Calculated properties

DFT (PBE) predicts that monoclinic HfO8Ti2V [Cm, #8] ((001)-plane biaxial strain: +3%, cell clamped out of plane) has a magnetization M of 0.08 Bohr magnetons per atom.
DFT (PBE) gives cubic BaFeO3 [Pm-3m, #221] (magnetic moments reversed on every other (110) plane) a ρ_calc of 6.365 g/cc and a mean NN distance of 2.152 Å. Experimentally, BaFeO3 (perovskite type) has a density of 6.303 g/cm³ (X-ray cell volume).
DFT (PBE) predicts that orthorhombic Br2HNaZn [Pmmm, #47] (pressure: 10 GPa) has a calculated min. direct gap of 2.414 eV.
DFT (r2SCAN) gives tetragonal LaNbO4 [P-4m2, #115] (remark: doubtful) a hole conductivity effective mass (directional harmonic mean) of 5.278 m_0.